| formula | symmetry | system | theory | remark | result |
|---|---|---|---|---|---|
| alpha-aluminium oxide | #167 | carbon-for-oxygen substitution adjacent to a nitrogen-for-oxygen substitution (C_O–N_O), charge 0, C1 symmetry, atom: the defect's N, with 1 C and 3 Al as neighbours | r2SCAN | - | Einstein frequency along the stiffest axis (all other atoms fixed) 755 cm-1; single-atom vibrational frequency along the axis of intermediate stiffness with all other atoms frozen 675 cm-1; Einstein-oscillator wavenumber ν̃_E for one atom vibrating along its axis of smallest force constant in an otherwise rigid lattice 540 cm-1 |
| germanium | - | substitutional aluminum atom adjacent to the oxygen interstitial (Al_Ge–O_i), at the measured lattice, charge -1, Cs symmetry, atom: the defect's O, with 1 Al and 1 Ge as neighbours | r2SCAN | - | Einstein frequency along the stiffest axis (all other atoms fixed) 867 cm-1; single-atom vibrational frequency along the axis of intermediate stiffness with all other atoms frozen 345 cm-1; Einstein-oscillator wavenumber ν̃_E for one atom vibrating along its axis of smallest force constant in an otherwise rigid lattice 128 cm-1 |
| zinc-blende GaAs | F-43m | Ga on As's site next to S on As's site, charge +1, Cs symmetry, atom: the defect's S, with 4 Ga as neighbours | r2SCAN | the ground state's spin is unsure | Einstein frequency along the stiffest axis (all other atoms fixed) 245 cm-1; single-atom vibrational frequency along the axis of intermediate stiffness with all other atoms frozen 238 cm-1; Einstein-oscillator wavenumber ν̃_E for one atom vibrating along its axis of smallest force constant in an otherwise rigid lattice 230 cm-1; Einstein wavenumber ν̃_E in the stiffest direction with the remaining atoms held fixed (supercell of 64 sites, one k-point) 254 cm-1 |
| beta-gallia | - | calcium-for-gallium substitution adjacent to a nitrogen-for-oxygen substitution (Ca_Ga–N_O), charge +3, at a 6-fold site of Ga and a 3-fold site of O, C1 symmetry, atom: the defect's N, with 2 O as neighbours | r2SCAN | - | Einstein frequency along the stiffest axis (all other atoms fixed) 861 cm-1; single-atom vibrational frequency along the axis of intermediate stiffness with all other atoms frozen 753 cm-1; Einstein-oscillator wavenumber ν̃_E for one atom vibrating along its axis of smallest force constant in an otherwise rigid lattice 361 cm-1 |
| cubic yttrium(III) oxide | #206 | silicon-for-yttrium substitution adjacent to the hydrogen interstitial (Si_Y–H_i), charge 0, C3 symmetry, atom: the defect's Si, with 1 H and 3 O as neighbours | r2SCAN | the structure may be metastable in r2SCAN | Einstein frequency along the stiffest axis (all other atoms fixed) 605 cm-1; single-atom vibrational frequency along the axis of intermediate stiffness with all other atoms frozen 580 cm-1; Einstein-oscillator wavenumber ν̃_E for one atom vibrating along its axis of smallest force constant in an otherwise rigid lattice 579 cm-1 |
| magnesia | - | native oxygen interstitial (O_i), charge -2, Td symmetry, atom: the defect's O, with 4 Mg as neighbours | r2SCAN | - | Einstein frequency along the stiffest axis (all other atoms fixed) 687 cm-1; single-atom vibrational frequency along the axis of intermediate stiffness with all other atoms frozen 686 cm-1; Einstein-oscillator wavenumber ν̃_E for one atom vibrating along its axis of smallest force constant in an otherwise rigid lattice 683 cm-1 |
| wurtzite GaN | P63mc | Fe on Ga's site next to P on N's site, charge 0, C3v symmetry, atom: the defect's P, with 3 Ga and 1 Fe as neighbours | r2SCAN | - | Einstein frequency along the stiffest axis (all other atoms fixed) 419 cm-1; single-atom vibrational frequency along the axis of intermediate stiffness with all other atoms frozen 417 cm-1; Einstein-oscillator wavenumber ν̃_E for one atom vibrating along its axis of smallest force constant in an otherwise rigid lattice 409 cm-1 |
| cubic boron nitride | #216 | carbon-for-boron substitution adjacent to an oxygen-for-nitrogen substitution (C_B–O_N), charge +1, C3v symmetry, atom: the defect's C, with 3 N as neighbours | PBEsol at r2SCAN's lattice | - | Einstein frequency along the stiffest axis (all other atoms fixed) 1022 cm-1 |
| A-lanthanum(III) oxide | - | silicon-for-lanthanum substitution adjacent to the hydrogen interstitial (Si_La–H_i), charge 0, Cs symmetry, atom: the defect's H, with 5 La and 7 O as neighbours | r2SCAN | - | Einstein frequency along the stiffest axis (all other atoms fixed) 1093 cm-1; single-atom vibrational frequency along the axis of intermediate stiffness with all other atoms frozen 888 cm-1; Einstein-oscillator wavenumber ν̃_E for one atom vibrating along its axis of smallest force constant in an otherwise rigid lattice 770 cm-1 |
| gallium(III) phosphide | - | nitrogen-for-phosphorus substitution adjacent to an oxygen-for-phosphorus substitution (N_P–O_P), charge -1, C1 symmetry, atom: the defect's O, with 3 Ga as neighbours | r2SCAN | the cell may be too small | Einstein frequency along the stiffest axis (all other atoms fixed) 494 cm-1; single-atom vibrational frequency along the axis of intermediate stiffness with all other atoms frozen 397 cm-1; Einstein-oscillator wavenumber ν̃_E for one atom vibrating along its axis of smallest force constant in an otherwise rigid lattice 214 cm-1 |
| aluminium nitride | - | silicon-for-aluminum substitution adjacent to a zinc-for-aluminum substitution (Si_Al–Zn_Al), charge +1, C1 symmetry, atom: the defect's Si, with 4 N as neighbours | PBEsol at r2SCAN's lattice | - | Einstein frequency along the stiffest axis (all other atoms fixed) 567 cm-1 |